Calculated properties

| Formula | Case | Method | Interatomic distance of the newly created Al-O bond in the reaction product [Å] |
|---|---|---|---|
| α-cristobalite SiO2(101) with 4.9 single silanols per nm² | reaction O-H* + AlMe2Cl → O-AlMeCl* + CH4 (first ligand exchange), 1.63 nm² cell | r2SCAN+rVV10 | 1.73 |